Calculated properties

Compound; Symmetry; Theory; ε1 at 633 nm; Imaginary part of the dielectric function at 633 nm
La4SnBi2Te; I-4m2; r²SCAN+rVV10; 8.0; 10
B2 ErZn; No. 221; r²SCAN; 2.8; 18
Mg2ZrIn4; I4/mmm; r²SCAN; -3.7; 33
GaNb2Rh9; No. 123; r²SCAN; 0.52; 40
Ag2In2Bi; P4/mbm; r²SCAN; -29; 26
La2Cu7Zn2Al; P2/m; r²SCAN; -10; 9.4
Hf4SiTe5; No. 12; r²SCAN+rVV10; 6.3; 15
Al2Au3Mg2; No. 12; r²SCAN; -13; 16
La2Sb4Sn; No. 115; r²SCAN+rVV10; 5.3; 12
AgLa6Mg5; No. 65; r²SCAN; -8.6; 16
Cr2GaV3; No. 123; r²SCAN; 15; 24
VCoIr; P63/mmc; r²SCAN; 17; 45
GaNi5P2; No. 71; r²SCAN; -6.8; 13
Ag4BaGa2; No. 65; r²SCAN; -5.6; 16
InMgSrY; No. 216; r²SCAN; -4.8; 19
GaNb2; No. 140; r²SCAN; 1.1; 25
Ag2GeLa2Si; No. 187; r²SCAN; 0.22; 16
Ta3WZr2; No. 166; r²SCAN; 6.6; 26
MgZnGa2; P4/mmm; r²SCAN; -39; 25
CrNiPtRh; No. 47; r²SCAN; -3.8; 41
La2Te3Y; No. 71; r²SCAN+rVV10; -0.58; 3.9
In7Ir2Y; No. 139; r²SCAN; -1.3; 20
PRuSc; No. 189; r²SCAN; 14; 19
LaCuGe3; P2/m; r²SCAN; 0.18; 21
GaInPd2; No. 123; r²SCAN; -3.4; 12
Rh4Sn3As; Pm; r²SCAN; 4.3; 20
ZnInBi; F-43m; r²SCAN+rVV10; -15; 23
RuTa2V; No. 123; r²SCAN; 1.3; 22
RhIrP; F-43m; r²SCAN; 1.9; 14
B2IrLaRu2; No. 65; r²SCAN; 3.6; 17
P2TiW; No. 164; r²SCAN; -2.6; 24
SSeTa; No. 160; r²SCAN+rVV10; 9.6; 3.9